amorphous 2:1:2 indium-gallium-zinc oxide, In atom (bonded to 5 O; 3.99 Å from the defect) at an O vacancy (charge +2; the missing O was bonded to 1 In and 3 Zn; nearest metals Zn at 1.9 Å, Zn at 2.4 Å, Zn at 2.4 Å, In at 2.6 Å and Zn at 3.1 Å) by LAK on r2SCAN geometries (remark: such values missed their lab check, which had only other elements; a learned potential made the glass) -> quadrupole coupling C_Q of ¹¹⁵In 369 MHz
Ru(0001), with a quarter layer of O in hcp hollows (2×2), Cl atom (bonded to P; one of 3 alike) of intact adsorbed PCl3, coverage 0.99 per nm² by r2SCAN on r2SCAN+rVV10 geometries (remark: at best metastable, as a reacted form is lower) -> Bader charge of Cl (ground state) -0.53 e, Bader charge of Cl (with the core hole, counting its charge) 0.03 e, adsorbate's gain of Bader electrons with the core hole (which overstates the charge transfer) 0.66
bare Re(0001), reaction TiCl4 → TiCl3* + Cl* (dissociative adsorption), 1.05 nm² cell by RPBE//r2SCAN+rVV10 (remark: not checked against measurements; other bonds change too) -> reaction energy (from the separated reactants to the product) -0.59 eV
V_Si defect in the near-interface region of SiO2-on-Si0.5Ge0.5(001) with Si0.5Ge0.5 pseudomorphically strained to Si, 0.6 Å into the amorphous SiO2 from interface 1, at a site bonded to 1 Ge + 2 O + 1 Si by HSE (remark: one site in one model; its rebonding leaves an atom further out short of a bond; not converged with the cell's size; this method missed its lab check) -> transition level above valence band of Si0.5Ge0.5 (0/-1) 0.06 eV, transition level below conduction band of Si0.5Ge0.5 (0/-1) 0.68 eV, transition level above valence band of amorphous SiO2 (0/-1) 4.09 eV, transition level below conduction band of amorphous SiO2 (0/-1) 3.38 eV, transition level above valence band of Si0.5Ge0.5 (-1/-2) 0.63 eV, transition level below conduction band of Si0.5Ge0.5 (-1/-2) 0.11 eV
hydroxylated α-cristobalite SiO2(101) with 4.9 single silanols per nm², reaction O-H* + VO(OiPr)3 → O-V(OH)(OiPr)3* (addition across a double bond), 1.63 nm² cell by r2SCAN+rVV10 (remark: not checked against measurements) -> activation barrier (from the adsorbed state) 1.04 eV, transition-state energy (relative to the separated reactants) -0.27 eV, reverse barrier 0.44 eV, overall barrier (largest rise from any state to a later one) 1.04 eV
monoclinic HfO2 (space group P21/c), vacancy of O next to interstitial H, on the O site with 4 Hf neighbours at a mean 2.20 Å, net spin 1 μB at charge 0 and 0 μB at charge -1, in a metastable form at charge 0 by HSE (remark: one charge is never the lowest (negative U); one vibration describes it poorly; the host also self-traps holes; such values missed their lab check) -> emission width at 0 K (hole capture at charge -1) 0.48 eV
indium zinc oxide (amorphous, 5 In per 1 Zn), In atom (bonded to 5 O; 3.83 Å from the defect) at an O vacancy (charge +2; the missing O was bonded to 4 In; nearest metals In at 2.1 Å, In at 2.4 Å, In at 2.6 Å, In at 3.1 Å and In at 3.1 Å) by r²SCAN (remark: such values missed their lab check, which had only other elements; a learned potential made the glass; the sign means little, as η is near 1) -> quadrupole coupling C_Q of ¹¹⁵In -203 MHz, field-gradient asymmetry η 0.93
pristine Mo(110), Ti atom (bonded to 4 O, and to 2 Mo of the surface) of intact adsorbed Ti(OMe)4, coverage 0.89 per nm² by RPBE ΔSCF on r2SCAN+rVV10 geometries (remark: its lab check passed, but had no case like this; its calibration, in a metal, may not carry over; less sure for a transition metal in a compound) -> core-level Ti 2p3/2 binding energy (from the Fermi level, calibrated to one measured line) 454.57 eV
t-phase ZrO2 (space group P42/nmc) with 6.25 cation% Sn, clamped to the polar phase's (001) plane at 0% biaxial strain, in its own lowest orientation, one quasi-random Zr30Sn2O64 cell by r2SCAN+rVV10 (remark: this method missed its lab check) -> energy relative to the polar Pca21 film 28.5 meV per formula unit
interstitially incorporated Rh in amorphous GeS2, charge 0, mean over cells' lowest sites by DD-PBE0 on r2SCAN geometries (remark: not checked against measurements; a learned potential made the glass; the guest binds to a flaw of the glass in some cells; the glass settled further in some cells) -> solution energy (against a free Rh atom) -4.95 eV
hydroxylated rutile SnO2(110) (4.7 terminal OH nm⁻², 4.7 bridging OH nm⁻²), reaction O-Sn(tBu)(NMe2)2* + H2O → O-Sn(tBu)(NMe2)(OH)* + HNMe2 (co-reactant's ligand exchange; following O-H* + Sn(tBu)(NMe2)3 → O-Sn(tBu)(NMe2)2* + HNMe2; the grafted Sn is bonded to one O of the surface), 1.29 nm² cell by HSE06-D3(BJ)//r2SCAN+rVV10 (remark: r2SCAN+rVV10 missed its lab check on barriers; a lower path may exist; other bonds change too; sensitive to the slab's thickness) -> reverse barrier (from the adsorbed products) 0.62 eV, overall barrier (largest rise from any state to a later one, desorption included) 0.67 eV
Ta4N5 (space group I4/m), F trapped at a vacancy of N, the lowest of the inequivalent N sites, F next to 4 Ta and 12 N, including the vacancy's formation, F taken from HF with release of H2, removed N referred to the pure element by RPBE on rescaled r2SCAN geometries (remark: not checked against measurements) -> solution energy (without zero-point energy) 2.42 eV, solution energy (with zero-point energy from r2SCAN) 2.35 eV
zinc-blende boron monophosphide, Pd interstitial (Pd_i), in the growth that favours it most, with chemical potentials relative to the elements of -0.45 eV for Pd by r2SCAN with HSE06 band edges (remark: a lower state may be missing; not checked against measurements) -> formation energy with Fermi level at valence band top (charge +1) 5.79 eV, formation energy with Fermi level at valence band top (charge 0) 6.17 eV, formation energy with Fermi level in mid gap 6.17 eV
H_i at the Si3N4/GaN interface for both polarities of GaN, 2.5 Å into the GaN from interface 2, the N face, (000-1), of GaN against Si3N4, bonded to 1 N at charge +1, bonded to 2 Ga at charge -1 by HSE (remark: one site in one model; shallow levels aren't counted) -> stable charge with the Fermi level at the VBM of GaN 1 e, stable charge with the Fermi level at the CBM of GaN -1 e
grain boundary diffusion of Si along the Σ5 (310)[001] symmetric tilt grain boundary in fcc Al by RPBE (remark: the same calculation in r2SCAN missed its lab check) -> activation energy including any defect formation (along [001]) 0.42 eV, activation energy including any defect formation (along [1-30]) 0.76 eV, activation energy in the easiest direction minus the bulk's -0.70 eV, activation energy in the easiest direction minus the bulk's, plus the segregation energy -0.90 eV
zinc monoxide (ZnO), Mn replacing Zn (Mn_Zn), charge 0, spin 5/2, about C3v symmetry, nucleus: O with 3 Zn at 1.96 to 1.97 Å and 1 Mn at 2.03 Å, 2.03 Å from the atom with the most spin, mean of 3 alike by r2SCAN on HSE06 geometries (remark: in a test radical the isotropic part was over 25% off the all-electron value) -> isotropic ¹⁷O hyperfine coupling a -8.52 MHz, axial ¹⁷O hyperfine coupling b (A∥ = a + 2b) -0.62 MHz
gallium mononitride (GaN), B-Fe pair (B_Ga–Fe_Ga), in its lowest form at each charge by HSE (remark: not checked against measurements) -> change in formation energy at a hydrostatic volume change of -1.5% (charge -1, Fermi level at the valence band top) -203 meV, change in formation energy at a hydrostatic volume change of +1.5% (charge -1, Fermi level at the valence band top) 192 meV, change in formation energy at -2% biaxial strain in the (001) plane (charge -1, Fermi level at the valence band top) -484 meV, change in formation energy at +2% biaxial strain in the (001) plane (charge -1, Fermi level at the valence band top) 262 meV, change in formation energy at -1% strain under uniaxial stress along [100] in the most favourable orientation (charge -1, Fermi level at the valence band top) -131 meV, change in formation energy at +1% strain under uniaxial stress along [100] in the most favourable orientation (charge -1, Fermi level at the valence band top) 11 meV
gaseous Mo(NHSiH2NHSiH2N(CH3)2)(N(CH3)2)3 by ωB97X-D3(BJ) -> dipole moment 1.09 D
amorphous 3:2:1 indium-gallium-zinc oxide, O atom (bonded to 2 Ga and 1 Zn; 3.62 Å from the defect) at interstitial H (charge -1; as a hydroxyl; nearest metals Ga at 2.3 Å, Ga at 2.6 Å, Zn at 2.6 Å, Ga at 2.7 Å and In at 2.9 Å) by HSE06 on r2SCAN geometries (remark: such values missed their lab check; a learned potential made the glass; it may ionize in a larger cell; metals trap two of the electrons, and in HSE06 such forms are almost never as stable as charge +1) -> quadrupole coupling C_Q of ¹⁷O 5.47 MHz
pristine Co(0001), surface Co atom (bonded to 9 Co, and to W of the adsorbate; level with the adsorbate-free surface's top heavy atom; one of 2 alike) beside the adsorbed product of the step W(CO)5* → W(CO)4* + CO* (earlier: W(CO)6 dissociates at its bond to CO), coverage 1.19 per nm² by PBEsol ΔSCF on r2SCAN+rVV10 geometries (remark: its lab check passed, but had no case like this; the product may have lower forms; about the mean of a spin-split line) -> core-level Co 2p3/2 binding-energy shift (relative to the substrate's own line) -0.06 eV
Σ3 (112)[1-10] symmetric tilt grain-boundary diffusion of the substitutional S–vacancy pair, vacancy on Ir sites, in CsCl-type IrAl by r²SCAN (remark: not checked against measurements) -> segregation energy from the same defect in bulk IrAl (negative if bound) -1.17 eV
one Fe atom on free-standing monolayer 1H-WS2 with O in place of one S of the upper face by RPBE on r2SCAN+rVV10 geometries (remark: not checked against measurements; the path crosses beside the opening; assumes that the spin changes freely) -> barrier to pass through the sheet from where it lands (from above) 2.41 eV, barrier to pass through the sheet from where it lands (from below) 2.84 eV
MgZnO2 (Pmc2₁) with 12.5% W substitution for Zn (2.6×10²¹ cm⁻³), ordered alloy, periodic array of neutral dopants, at the undoped r2SCAN lattice, site symmetry m, no spin-orbit coupling by HSE06 on r2SCAN geometries (remark: not checked against measurements; the host is distorted throughout the cell; another form is close in energy, and other methods may prefer it; the valence band edge is ill-defined) -> mean energy of the second-lowest minority-spin W d level in the conduction band (above the valence band edge) 8.27 eV, bottom of the second-lowest minority-spin W d level in the conduction band (above the valence band edge) 7.75 eV, top of the second-lowest minority-spin W d level in the conduction band (above the valence band edge) 8.95 eV, filling of the second-lowest minority-spin W d level in the conduction band 0.0 %, share on W of the second-lowest minority-spin W d level in the conduction band 34 %
amorphous 2:1:3 indium-gallium-zinc oxide, O atom (neighbours Zn at 1.81 Å (which has 3 O), Zn at 1.85 Å (4 O), Zn at 1.94 Å (4 O)), defect-free, quenched sample 5, 1 eV broadening, energy scale calibrated to ZnO's measured peak by r2SCAN with half a core hole (remark: such values missed their lab check; a learned potential made the glass) -> onset of the O K-edge absorption (where the cross-section reaches 0.25 Mb) 531.82 eV, centroid of the O K-edge absorption (over 528 to 548 eV) 539.16 eV, peak energy of the O K-edge absorption (1st of 3 peaks) 533.3 eV, peak energy of the O K-edge absorption (2nd of 3 peaks) 536.4 eV, peak energy of the O K-edge absorption (3rd of 3 peaks) 546.9 eV
a single Mn adatom on Ir(111) under 1.5% of biaxial tension by GGA-PBEsol (remark: the same calculation in r2SCAN+rVV10 missed its lab check on metal adatoms) -> adsorption energy from the free atom (negative if bound) -4.288 eV
ligand-exchange intermediate for MoO2F2(g) + TiCl4(g) → MoO2ClF(g) + TiCl3F(g), singlet, with both the old and the new bonds by ωB97M-V//ωB97X-D3(BJ) (remark: not checked against measurements) -> enthalpy at 298 K relative to the separated reactants -17.8 kJ/mol
germanium(II) telluride (GeTe) (space group R3m), polar rhombohedral structure, in hydrostatic tension by RPBE -> hydrostatic tensile stress (at 3.8% mean linear strain) 0.82 GPa, hydrostatic tensile stress (at 4% mean linear strain) 0.80 GPa
C6H6 adsorbed on Si/Ti-terminated Ti5Si3(0001) by detailed balance with unit sticking on rev-vdW-DF2 (remark: this method missed its lab check on binding energies; the program warned about an electronic state) -> log10 of the desorption rate constant in s⁻¹ (200 °C) -3.7, log10 of the desorption rate constant in s⁻¹ (300 °C) -0.1, log10 of the desorption rate constant in s⁻¹ (400 °C) 2.3
RhCl(CO)2* → Rh(CO)2* + Cl* on Rh(211) precovered with 10.3 B/nm², 1.07 nm² cell by RPBE//rev-vdW-DF2 -> energy of the transition state relative to the gas-phase reactant -2.19 eV
amorphous InGaZnO4 (cooled at 3 K/ps), Ga atom (bonded to 5 O; 3.00 Å from the defect) at an O vacancy holding one H (charge -1; as H on metal; the missing O was bonded to 2 Ga and 2 Zn; nearest metals Ga at 1.6 Å, Zn at 1.7 Å, Zn at 2.0 Å, Ga at 2.5 Å and Zn at 3.4 Å) by r²SCAN (remark: such values missed their lab check; a learned potential made the glass; it may ionize in a larger cell; metals trap two of the electrons, and in HSE06 such forms are almost never as stable as charge +1) -> quadrupole coupling C_Q of ⁷¹Ga -15.7 MHz, field-gradient asymmetry η 0.65
elemental silicon (Si), Au-Li pair (Au_Si–Li_i), charge +1, spin 3/2, about C3v symmetry, nucleus: Si with 3 Si at 2.35 to 2.38 Å, 1 Au at 2.47 Å and 1 Li at 2.77 Å, 2.47 Å from the atom with the most spin, mean of 3 alike by DD-PBE0 on HSE06 geometries (remark: the ground state is unsure; the isotropic part lacks core polarization) -> isotropic ²⁹Si hyperfine coupling a -25.4 MHz, axial ²⁹Si hyperfine coupling b (A∥ = a + 2b) -9.27 MHz
indium zinc oxide (amorphous, 2 In per 1 Zn), In atom (bonded to 5 O; 3.21 Å from the defect) at an O vacancy holding two H (charge +2; as one H on metal and a hydroxyl; the missing O was bonded to 3 In and 1 Zn; nearest metals In at 2.1 Å, In at 2.1 Å, In at 2.6 Å, Zn at 2.9 Å and In at 3.2 Å) by LAK on r2SCAN geometries (remark: such values missed their lab check, which had only other elements; a learned potential made the glass) -> quadrupole coupling C_Q of ¹¹⁵In 224 MHz